First-principles data

With EAM (force field), we obtain for TiTaW2 in P-3m1 (+1% uniaxial strain along [11-20]) a strain energy of 1.403 meV per atom and a σ (uniaxial, tension positive) of 2.695 GPa. Calculations on Pb3CdSn2S6 in Cmmm (-1.5% biaxial strain in the (100) plane) with r2SCAN meta-GGA (remark: doubtful: the average over energy may be far from the value at the Fermi level itself, and can even change the other way) yield a DOS within ~0.4 eV of EF of 0.029 states/eV per atom. Calculations on NiPdPt2Co4O8 in C2/m with GGA-PBE (remark: doubtful) yield a magnetization M of 0.0 μB per atom. Calculations on ZnAl2P2I2 in C2 (-2% biaxial strain in the (001) plane) with PW91 yield a theoretical Eg (direct) of 1.748 eV.